Simulation summary

Formula & Space group & System & Method & Remark & Result \\
\hline
CsRbH2I4 & I422 & - & PBEsol & doubtful: two programs disagree under PBEsol; without LO-TO splitting & maximum zone-center phonon frequency (no LO-TO splitting) 902 cm⁻¹ \\
Zn3SSeTe & No. 8 & - & SevenNet-0 (machine-learned potential) & - & formation energy from the elements -0.64 eV/atom \\
Pt$_8$NiAu & P4/m, #83 & - & MACE-MPA-0 (machine-learned potential) & - & incompressibility 229 GPa \\
Hf$_4$PdZn & Cmmm, #65 & - & GAM & - & V/N 20.0 Å³/atom \\
SrMn$_2$Sb$_2$ & P$\bar{3}$m1, #164 & - & r²SCAN & not the ground state; doubtful: it relaxed to a cell whose proportions differ from the given one's by over 8% & total magnetic moment per atom 1.98 Bohr magnetons per atom \\
K$_2$Na$_2$GeO$_4$ & C2/m, #12 & - & LDA & - & calculated band gap 0.84 eV \\
SnSi6C & P3m1 & - & r²SCAN & - & average DOS within approximately ±0.2 eV of the Fermi level 0.139 states/eV per atom \\
SiSSe & Ima2, #46 & +2% equibiaxial strain in (010) & HSE06+D3 & - & V/N 29.0 Å³/atom \\